DFT results

GGA-PBEsol gives FePt$_{2}$Ga [I4/mmm] (+1% uniaxial strain along [001]) a uniaxial normal stress (compression negative) of 1.722 GPa.

GGA-PBEsol predicts that ScNiGa [P$\bar{6}$2m] (-1.5% uniaxial strain along [1-100]) has a uniaxial normal stress (compression negative) of -1.843 GPa.

GGA-PBEsol gives In$_{4}$AlN$_{4}$As [R3m] (-2.4% uniaxial strain along [0001]) a uniaxial normal stress (compression negative) of -4.434 GPa.

r²SCAN predicts that Ba2ZnSeO6 [Fm-3m] (+2.4% uniaxial strain along [001]) (remark: doubtful) has a uniaxial normal stress (compression negative) of 1.567 GPa.